| crystal | case | functional | remark | result |
|---|---|---|---|---|
| Mo(NtBu)2(NMe2)2 adsorbed on Si0.5Ge0.5(100)-(2×1), with one H on each dimer atom | adsorbed without dissociation, 0.41/nm² | r2SCAN+rVV10 | not checked against measurements; one random arrangement of the alloy | adsorption energy (negative if bound) -0.71 eV |
| bare RuAl (110) substrate | reacted HBr (split into Br (on Al and Ru) and H (on Ru)), 1.00 nm⁻² coverage | r2SCAN on r2SCAN+rVV10 geometries | other products may be lower | Φ (with adsorbate) 4.81 eV |
| bare Ru(0001) | O atom (bonded to C, and to 3 Ru of the surface) of intact adsorbed acetone, coverage 0.99 per nm² | r2SCAN ΔSCF on r2SCAN+rVV10 geometries | not checked against measurements | core-level O 1s binding-energy shift (relative to O bonded to C in gaseous acetone, after adding the adsorbate-free surface's work function) -1.19 eV; initial-state part of the O 1s shift (relative to O bonded to C in gaseous acetone, after adding the adsorbate-free surface's work function) 3.12 eV; final-state (screening) part of the O 1s shift (relative to O bonded to C in gaseous acetone, after adding the adsorbate-free surface's work function) -4.31 eV |
| amorphous InGaZnO$_4$ generated with a cooling rate of 270 K/ps | 22 O atoms (those within 4 Å of the defect) at an O vacancy holding two H (charge 0; as two H on metals; the missing O was bonded to 2 In, 1 Ga and 1 Zn; nearest metals Ga at 1.8 Å, In at 2.2 Å, In at 2.3 Å, Zn at 2.3 Å and In at 3.6 Å) | r²SCAN | not checked against measurements; a learned potential made the glass | average initial-state O 1s BE shift vs. the same atoms in the defect-free cell 0.06 eV |
| In-Ga-Zn oxide (amorphous, 1:3:2 metal atomic ratio) | O atom (bonded to 2 Ga and 1 Zn; to 3 Ga and 1 Zn without the defect; 3.03 Å from the defect) at an O vacancy holding one H (charge -1; as H on metal; the missing O was bonded to 2 In, 1 Ga and 1 Zn; nearest metals In at 2.0 Å, In at 2.2 Å, Ga at 2.2 Å, Zn at 2.3 Å and Ga at 3.5 Å) | r²SCAN | such values missed their lab check; a learned potential made the glass; metals trap two of the electrons, and in HSE06 such forms are almost never as stable as charge +1 | C_Q (e²qQ/h) of ¹⁷O -4.24 MHz; η (EFG) 0.48 |
| gas-phase dissociative electron attachment e⁻ + GaMe(OMe) → Ga(OMe) + CH3⁻ | - | PBE0-D3(BJ)//ωB97X-D3(BJ) | not checked against measurements | E$_{th}$ (thermochemical, 0 K) 1.01 eV |
| In-Ga-Zn oxide (amorphous, 2:1:2 metal atomic ratio) | In atom (bonded to 4 O; 3.99 Å from the defect) at interstitial H (charge -1; as H on metal; nearest metals Zn at 1.6 Å, In at 2.0 Å, Zn at 2.8 Å, Zn at 3.5 Å and Zn at 3.6 Å) | r²SCAN | not checked against measurements; a learned potential made the glass; usually not the lowest form at this charge; without the cell's charged background, about 0.2 eV higher per unit of positive charge; with the core hole its sign may differ | initial-state contribution to the In 1s binding energy shift from the average over In atoms in the defect-free film 0.12 eV; change in the atom's initial-state In 1s binding energy on introducing the defect 0.01 eV |
| the aqueous equilibrium [Ni(C6H4O2)(H2O)4] + C6H4O2²⁻ ⇌ [Ni(C6H4O2)2(H2O)2]²⁻ + 2 H2O | ligand, in any protonation state: catecholate | LC-ωPBE-D3(BJ)/SMD//B3LYP-D4 with no outer waters | the same calculation in ωB97M-V/SMD missed its lab check; the method's mean absolute error on like measurements is 8.8 log units; a structure keeps a stray imaginary mode | base-10 logarithm of the binding constant K at 25 °C 16.6 |
| clean arsenic-terminated silicon (001) surface, 2×1 | reaction P2(g) → P2* (adsorption of a growth species), A = 2.36 nm² per surface cell | RPBE//r2SCAN+rVV10 | not checked against measurements | adsorption energy (negative values indicate binding) 0.24 eV |
| rutile TiO2 with 2 La for Ti and 1 O vacancy in 8 formula units | lowest arrangement found, (001) film at 0% biaxial strain, space group P1 | PBEsol | not checked against measurements; the rutile cell is partly reconstructed | energy of the strained cell relative to the stress-free cell 0.0 meV per formula unit; average in-plane stress σ$_{avg}$ (> 0 for tension) 0.0 GPa |
| monolayer NbOCl$_2$ in the NbOI$_2$ structure | in a form that is antipolar, with alternate rows of cells reversed, on the polar form's lattice | r²SCAN | not checked against measurements | E$_{rel}$ (reference: polar structure) 0.4 meV per 8-atom cell |
| 4H-silicon carbide | gadolinium substituting for carbon, Wyckoff 2a site with 4 Si neighbours, mean distance 1.89 Å, under the most favourable growth conditions, Δμ_Gd = -1.19 eV and Δμ_C = 0 eV relative to the elemental phases | r2SCAN with HSE06 band edges | not converged with the cell's size; the guest's 4f shell is frozen; not checked against measurements | defect formation energy at the valence band maximum (q = +2) 7.60 eV; defect formation energy at the valence band maximum (q = +1) 9.67 eV; defect formation energy at the valence band maximum (q = 0) 12.25 eV; defect formation energy at the valence band maximum (q = -1) 14.87 eV; formation energy for E$_F$ in the middle of the band gap 10.74 eV |